Calculated properties

V$_5$RhSi$_2$ [P$\bar{4}$m2]; r2SCAN; ΔE$_f$ -0.6 eV per atom
In$_4$IBr$_3$ [Cmmm]; r2SCAN+rVV10; m*$_{DOS}$ (electrons) 0.37 mₑ; effective DOS N$_c$ (T = 300 K) 5.6e+18 per cm³; energy distance from the lowest conduction band to the next 0.23 eV; effective mass of holes 0.26 mₑ; m$_{dh}$* 0.39 mₑ; 300 K effective density of valence-band states N$_V$ 6e+18 per cm³
V3O5F3 [Cc]; HSE06; maximum absolute site-projected moment within V spheres 0.75 μB; maximum absolute site-projected moment within O spheres 0.11 μB
Zr5BiAs2 [I4/mcm]; r2SCAN; free-carrier plasma frequency 2.08 eV; rms band velocity at the Fermi level 2.70 ×10⁵ m/s; ρλ 33.1 ×10⁻¹⁶ Ω m²; minimum plasma energy ħω_p 1.92 eV; maximum plasma frequency 2.39 eV; ρ × λ (best axis) 27.4 ×10⁻¹⁶ Ω m²
CaPdF$_4$ [P2$_1$/c]; r2SCAN; electron band mass 10.00 mₑ
CrCoIr$_6$ [P4/mmm]; r2SCAN; atomic volume 14 Å³ per atom
ZrFe$_4$B$_4$ [P4$_2$/nmc]; r2SCAN; Zr 4d PDOS per atom integrated over occupied states 2.9; barycentre of the filled part of the Zr 4d band referenced to the Fermi energy -2.95 eV; Fe 3d PDOS per atom integrated over occupied states 6.9; barycentre of the filled part of the Fe 3d band referenced to the Fermi energy -2.16 eV; B 2p PDOS per atom integrated over occupied states 2.6; barycentre of the filled part of the B 2p band referenced to the Fermi energy -4.42 eV
TlSnCl3 [Cmcm]; r2SCAN; E$_g$ (r2SCAN, no SOC) 2.14 eV
CaLa$_2$O$_4$ [Fd$\bar{3}$m]; r2SCAN; O quadrupolar asymmetry parameter η$_Q$ 0.00; O quadrupolar coupling constant C$_Q$ (absolute value) 0.728 MHz; highest zero-field quadrupole resonance frequency of the O nuclei 0.218 MHz
CsB7O10(OH)2 [C2/c]; r2SCAN; stiffness matrix element C$_{44}$ 10.5 GPa; stiffness matrix element C$_{55}$ 12.1 GPa; stiffness matrix element C$_{66}$ 44.3 GPa; stiffness matrix element C$_{15}$ 2.3 GPa; stiffness matrix element C$_{25}$ -1.1 GPa; stiffness matrix element C$_{35}$ 4.8 GPa
Mg2Ni2AuZn5 [P4/mbm]; r2SCAN; free-carrier plasma frequency 5.53 eV; rms band velocity at the Fermi level 7.06 ×10⁵ m/s; ρλ 12.2 ×10⁻¹⁶ Ω m²; minimum plasma energy ħω_p 5.18 eV; maximum plasma frequency 6.17 eV; ρ × λ (best axis) 11.2 ×10⁻¹⁶ Ω m²
Mg$_2$AgSn$_2$ [Cmmm]; r2SCAN; width of the photon-energy range with hyperbolic dispersion 0.00 eV; average interband dielectric loss factor ε″ over the 800–2500 nm band 68
U2Ni12P7 [P-6]; r2SCAN; magnetic moment 0.0 μB/atom
Cl6 Na1 Rb2 Sb1 [Fm-3m, no. 225]; r2SCAN+rVV10; mean Bader charge on rubidium atoms 0.90 e; mean Bader charge on sodium atoms 0.87 e; mean Bader charge on antimony atoms 1.73 e; mean Bader charge on chlorine atoms -0.73 e
Ni(BrO4)2·6H2O [P-3]; r2SCAN+rVV10; Pugh's ratio B/G 2.55; longitudinal speed of sound 3.63 km s⁻¹; transverse speed of sound 1.84 km s⁻¹; average sound velocity 2.07 km s⁻¹; characteristic Debye temperature Θ 296 K; lower limit of lattice thermal conductivity 0.94 W/m·K
Y$_2$Co$_5$Ni$_5$ [Pmmm]; r2SCAN; mean Bader charge on yttrium atoms 1.71 e; mean Bader charge on cobalt atoms -0.21 e; mean Bader charge on nickel atoms -0.48 e